1. the gas-phase ligand exchange GaH2(CH3) + BH3 → GaH3 + BH2CH3: collision-limit rate theory on CCSD(T)//ωB97X-D3(BJ) (remark: not checked against measurements; no saddle was found, and the real rate may be far lower; the pair may be trapped as a complex) log10 of the upper-bound bimolecular rate constant in cm³/(molecule·s) at 100 °C (high-pressure limit) -9.2, log10 of the upper-bound bimolecular rate constant in cm³/(molecule·s) at 200 °C (high-pressure limit) -9.2, log10 of the upper-bound bimolecular rate constant in cm³/(molecule·s) at 300 °C (high-pressure limit) -9.1, log10 of the upper-bound bimolecular rate constant in cm³/(molecule·s) at 400 °C (high-pressure limit) -9.1
2. Al(CH3)3 adsorbed on Rh(211) precovered with 7.5 CH3 per nm², 1.07 nm² cell: rev-vdW-DF2 (remark: this method missed its lab check on clean surfaces; an adsorbed state may be short-lived; it may split as it lands) adsorption energy (negative values indicate binding) -0.47 eV
3. Ti diffusion along the Σ = 5 symmetrical [001] tilt boundary on the (310) plane in body-centred cubic W: RPBE (remark: the same calculation in r2SCAN missed its lab check) E(substitutional Ti) − E(most stable Ti state there) 0.00 eV, ΔE(Ti_W–V_W) vs. the lowest-energy Ti configuration there 1.82 eV, relative energy of the Ti interstitial or interstitialcy, referenced to the most stable Ti state there 2.85 eV
4. amorphous In-Ga-O with In:Ga = 1:2, Ga atom (bonded to 5 O; to 4 O without the defect; 3.84 Å from the defect) at interstitial H (charge -1; as a hydroxyl; nearest metals Ga at 2.4 Å, In at 2.8 Å, Ga at 2.9 Å, Ga at 3.1 Å and Ga at 3.4 Å): r2SCAN meta-GGA (remark: such values missed their lab check; a learned potential made the glass; metals trap two of the electrons, and in HSE06 such forms are almost never as stable as charge +1) ⁷¹Ga QCC (C_Q) -27.2 MHz, EFG asymmetry parameter η 0.74
5. zinc oxide (ZnO) [No. 186], O vacancy at the a-type threading edge dislocation, Burgers vector 1/3⟨11-20⟩, line along [0001], glide plane (1-100), core structure: 8 ring, one defect per 10.4 Å of line: r2SCAN meta-GGA (remark: this method missed its lab check in Si) defect–dislocation binding energy for q = +2, positive for attraction 1.93 eV, defect–dislocation binding energy for q = 0, positive for attraction 1.36 eV
6. the gas-phase ligand exchange MoO2(acac)2 + BH3 → MoH(O)2(acac) + BH2OC(CH3)(CHC(CH3)(O)), acac: acetylacetonate: r2SCAN-D4//ωB97X-D3(BJ) (ωB97X-V for some structures) (remark: not checked against measurements) enthalpy of the singlet transition state for step 1 of 2 relative to the separated reactants at 298 K -27.4 kJ mol⁻¹
7. bare θ-TaN(0001), ending in Ta, surface Ta atom (bonded to H and 3 N; level with the adsorbate-free surface's top heavy atom) beside reacted acetic acid (split into C2H3O (on Ta), O (on Ta) and H (on Ta)), areal coverage of 1.12 per square nanometer: PBEsol ΔSCF on r2SCAN+rVV10 geometries (remark: its lab check passed, but had no case like this; the surface is metastable, as it has a lower form; its calibration, in a metal, may not carry over; other products may be lower) BE(Ta 4f7/2) relative to the Fermi edge with single-line experimental calibration 22.66 eV
8. hydroxylated m-ZrO2(-111) at a bridging OH coverage of 4.5 nm⁻², surface O atom (bonded to 3 Zr, and to Mo of the adsorbate; 0.7 Å below the adsorbate-free surface's top heavy atom) beside intact adsorbed MoOCl4, areal coverage of 0.75 per square nanometer: HSE06 ΔSCF on r2SCAN+rVV10 geometries (remark: its lab check passed, but had no case like this; a bond of the surface opens) O 1s core ionization energy (relative to the vacuum level of the surface with no adsorbate, calibrated using one experimental peak) 535.10 eV, ΔE_B(O 1s) relative to the substrate line 0.47 eV
9. adsorbate-free Cu(111), O atom (bonded to C, and to 3 Cu of the surface) of intact adsorbed OCH3, areal coverage of 1.14 per square nanometer: RPBE ΔSCF on r2SCAN+rVV10 geometries (remark: not checked against measurements) O 1s BE shift from O with 2 bonded H neighbors in H2O vapor (WF of the adsorbate-free surface added) -4.31 eV
10. hydroxylated (101) face of α-cristobalite SiO2 with 4.9 OH nm⁻² present as single silanols, band of the Hf-O stretch of OH bonded to Hf (mixed with the motion of the slab's own bonds; the highest in wavenumber of 3 such; one mode per cell) at the reacting site before the step Hf-O-H* + InMe3 → Hf-O-InMe2* + CH4 (earlier: HfCl4 binds at O-H and loses Cl as HCl, then H2O replaces the grafted group's Cl with OH, releasing HCl (three times)), slab model with a cell area of 1.6 nm²: GGA-PBEsol (remark: such values missed their lab check in r2SCAN+rVV10; less sure, as it couples to atoms that were held) wave number (harmonic) 698 cm-1
11. the transition state in the aqueous cleavage of the Al-N bond of AlCl2(H2O)-NH2 (a cluster model of AlN) by acid hydrolysis with H3O⁺, 3 further explicit waters, etchant at 1 mol/L, hydrolysis; at this point: Al-N breaks and H transfer: B3LYP-D4/C-PCM Al–N(leaving group) distance 2.872 angstrom, absolute value of the imaginary frequency 191 cm-1
12. purple plague (AuAl2) [No. 225], niobium atom occupying an aluminum lattice site, chemical-potential range limited by precipitation of the pure elements or by vacancies forming spontaneously, without other compounds as competing phases: r2SCAN meta-GGA (remark: not checked against measurements) solution energy of Nb under Au-rich conditions, relative to bulk Nb 0.98 eV, solution energy of Nb under Al-rich conditions, relative to bulk Nb 1.71 eV
13. platinum silicide (PtSi) [No. 62], free-standing (001) slab, 1.79 nm thick,, 24 atomic planes, Si termination top and bottom, bulk-truncated d_12(Si–Pt) = 0.66 Å, 300 K, I ∥ [100]: PBEsol + non-self-consistent spin-orbit coupling on rescaled r2SCAN geometries (remark: not checked against measurements) width-normalised Sharvin conductance G_Sh/W 7.89 G₀/nm, G_ballistic/A 0.344 ×10¹⁵ S/m², Sharvin conductance per unit area relative to the bulk value 0.763, fraction of bulk conductivity at the same constant scattering time 0.603
14. wurtzite GaN [P63mc], Pb on Ga's site, charge +1: HSE06 (partly with r2SCAN force constants) + T-matrix (remark: not checked against measurements; the defect's scattering is probably a little low; a charged defect's resonance can depend on the cell's size; from a small supercell, whose images affect the defect strongly) frequency of the lowest phonon-scattering resonance, sharp or broad, determined from scattering phase shifts 2.9 THz
15. aniline adsorbed on GaAs(110), with one OH on each top Ga and one H on each top As, undissociated, 0.74 molecules/nm²: r2SCAN+rVV10 (remark: the clean slab may have lower forms; a bond of the surface opens) net Bader charge of the adsorbate 0.01 e, ΔE_vac on adsorption 0.14 eV
16. gaseous Pt(CO)3(CNMe), name: tricarbonyl(methyl isocyanide)platinum: ωB97M-V//ωB97X-D3(BJ) E(cation, optimized) − E(cation, neutral geometry) -1.07 eV
17. zinc-blende GaP [F-43m], O on P's site next to Zn on Ga's site, charge -1, spin 1/2, about Cs symmetry, nucleus: Zn with 1 O at 2.12 Å and 3 P at 2.38 to 2.40 Å, part of the defect, 3.61 Å from the atom with the most spin: HSE06 hybrid DFT (remark: this charge is never the stable one; rough, as it's sensitive to the k-mesh; the isotropic part lacks core polarization) isotropic part of the zinc-67 hyperfine coupling 2.08 MHz, axial hyperfine parameter b(⁶⁷Zn) (where A∥ = a + 2b) 0.79 MHz
18. amorphous Ga-Zn oxide (Ga:Zn = 1:2), Zn atom (neighbours O at 1.97 and 1.97 Å; H at 1.62 Å; nearest metal Ga at 2.74 Å; 1.22 Å from the defect) at an O vacancy holding one H (charge 0; as H on metal; the missing O was bonded to 1 Ga and 2 Zn; nearest metals Zn at 1.2 Å, Ga at 1.7 Å, Zn at 2.5 Å, Zn at 3.3 Å and Ga at 3.4 Å): r2SCAN meta-GGA (remark: not checked against measurements; a learned potential made the glass; it may ionize in a larger cell; the isotropic part lacks core polarization; this form is never the stable one in HSE06) A_iso(⁶⁷Zn) 47.9 MHz, principal ⁶⁷Zn hyperfine coupling constant of smallest magnitude 35.7 MHz, principal ⁶⁷Zn HFCC (middle in magnitude) 40.5 MHz, largest-magnitude ⁶⁷Zn A-tensor principal component 67.6 MHz
19. Sn_2 cluster on Si(100)-(2×1) with H on both dimer atoms, one apiece: r2SCAN+rVV10 (remark: this method missed its lab check; reactions weren't searched for, so a lower one may exist) energy of the configuration with broken surface bonds relative to the lowest-energy intact one -0.70 eV
20. BiSbTe3 [No. 10], scandium atom occupying an antimony lattice site, alloy with an ordered atomic arrangement: r2SCAN+rVV10 scandium Bader net charge at a total defect charge of 0 1.68 e
21. CO2 adsorbed on CsCl-type RuSi(110), Ru/Si termination, O precoverage 12.3 nm⁻², periodic surface cell of 0.97 square nanometres: r2SCAN+rVV10//rev-vdW-DF2 (remark: the same calculation in rev-vdW-DF2 missed its lab check on clean surfaces; the surface itself rearranges; the layer has a lower arrangement that the search missed; the search may have missed a lower arrangement of the layer; may include a further rebuilding of the surface) adsorption energy (negative values indicate binding) -0.30 eV, ΔE_ads relative to the clean surface (positive = weaker adsorption) -0.07 eV
22. isolated TiO2(100) slab of 8 cation layers cleaved from bulk anatase (I41/amd), 2 O per face swapped for 2 Cl each, both faces, 2×1 cell of area 72 Å²: r2SCAN+rVV10 (remark: not checked against measurements) effective coordination number (ECoN) of cation layer 1, counted from the surface (average of the two surfaces) 5.0, effective coordination number (ECoN) of cation layer 2, counted from the surface (average of the two surfaces) 5.5, effective coordination number (ECoN) of cation layer 3, counted from the surface (average of the two surfaces) 5.8, effective coordination number (ECoN) of cation layer 4, counted from the surface (average of the two surfaces) 5.9
23. O_i near the a-HfO2/a-InGaZnO4 interface, InGaZnO4 (amorphous), 1.6 Å in from interface 1, first coordination shell 1 In + 1 O + 1 Zn at defect charge 0 vs. 1 Hf + 1 In + 1 Zn at -2: r2SCAN meta-GGA (remark: one site in one model; the glass itself may hold the carrier; includes a wider rearrangement of the stack; not converged with the cell's size; the same calculation in HSE06 missed its lab check) (0/-2) charge transition level above the VBM of amorphous InGaZnO4 1.00 eV
24. wurtzite beryllium oxide [No. 186], boron atom occupying a beryllium lattice site, total magnetic moment 0 μB for q = -3 and 1 μB for q = -4, metastable configuration at q = -4: r2SCAN meta-GGA (remark: the same atoms are lower as another defect; an unsure charge correction; one vibration describes it poorly; such values missed their lab check) S_HR in charge state -3, from the geometry of charge state -4 30, effective vibrational energy ħΩ of the charge -3 state along the -3/-4 configuration coordinate 67 meV, S_HR in charge state -4, from the geometry of charge state -3 29, effective vibrational energy ħΩ of the charge -4 state along the -3/-4 configuration coordinate 54 meV, emission bandwidth at 0 K for hole capture by a center of charge -4 0.74 eV